Ta5Mo [Cmmm], (010) surface, 6.9 Å film / r²SCAN+rVV10+SOC / surface formation energy: 3.01 J/m2
tetragonal ordered InP0.8As0.2 [I-4], (100)-oriented surface, 4.7 Å thick layer / AM05 (remark: doubtful: it includes the strain energy of another functional's geometry) / surface formation energy: 0.87 J/m2
cubic CuRuYLa [F-43m], (110)-oriented surface, 4.9 Å thick layer / r²SCAN+SOC (remark: doubtful: it includes the strain energy of another functional's geometry) / surface formation energy: 0.79 J/m2
monoclinic NiZr4S8 [C2/m], (100)-oriented surface, 4.2 Å thick layer / HSE06 (remark: doubtful: it includes the strain energy of another functional's geometry) / surface formation energy: 1.07 J/m2
monoclinic SrSbO2Cl [P21/m], (010)-oriented surface, 8.3 Å thick layer / r²SCAN+rVV10 / surface formation energy: 0.57 J/m2
tetragonal AgY4 [I4/mmm], (101)-oriented surface, 10.4 Å thick layer / r2SCAN / surface formation energy: 1.18 J/m2
tetragonal PdV [P4/nmm], (001)-oriented surface, 11.9 Å thick layer / PBEsol / surface formation energy: 1.90 J/m2
orthorhombic NiCuMg2Ge2 [Ibam], (010)-oriented surface, 18.5 Å thick layer / r2SCAN / surface formation energy: 0.90 J/m2
YNb2Ru3 [P4/mmm], (110) surface, 8.9 Å film / HSE12 (remark: doubtful: it includes the strain energy of another functional's geometry) / surface formation energy: 2.13 J/m2
δ-lithium aluminate, (110)-oriented surface, 8.2 Å thick layer / PBEsol / surface formation energy: 2.06 J/m2
CaMg6Zn6 [P6/mmm], (10-11) surface, 12.6 Å film / HSE06 (remark: doubtful: it includes the strain energy of another functional's geometry) / surface formation energy: 0.85 J/m2
rhombohedral potassium tantalate [R-3], (11-20)-oriented surface, 5.4 Å thick layer / TM (remark: doubtful: it includes the strain energy of another functional's geometry) / surface formation energy: 0.61 J/m2
orthorhombic ZnCa3 [Pnma], (010)-oriented surface, 9.9 Å thick layer / PBEsol / surface formation energy: 0.58 J/m2
orthorhombic PdRu6Nb5 [Immm], (001)-oriented surface, 19.1 Å thick layer / PET-OMat-S (machine-learned potential) / surface formation energy: 2.40 J/m2
tetragonal Al4Ni3Ru [P4/mmm], (110)-oriented surface, 6.2 Å thick layer / N12 (remark: doubtful: it includes the strain energy of another functional's geometry) / surface formation energy: 2.05 J/m2
tetragonal Al5Ni2Co2Ir [P4mm], (110)-oriented surface, 8.2 Å thick layer / MS-B86bl (remark: doubtful: it includes the strain energy of another functional's geometry) / surface formation energy: 2.05 J/m2